First-principles data

Calculations on InSrSe2 (space group P1) with r2SCAN+rVV10 shifted to the HSE06 gap yield a long-wavelength index of refraction of 2.49, an electronic contribution to the dielectric constant of 6.20, a refractive index n (λ = 589 nm) of 2.83, a long-wavelength Δn of 0.108, a Δn(589 nm) of 0.280 and a photon energy hν at the 1 per micron onset of direct absorption of 1.81 eV.
Calculations on Al4AgCa (space group Cmcm) with r2SCAN (remark: metallic, and in good metals electrons carry most of the heat) yield a Pugh's ductility index (B/G) of 1.57, a longitudinal sound velocity of 6.04 km s⁻¹, a vt of 3.55 km s⁻¹, an average elastic wave velocity vm of 3.93 km s⁻¹, a Debye temperature θD of 436 K and a minimal lattice thermal conductivity (k_min) of 1.0 W m⁻¹ K⁻¹.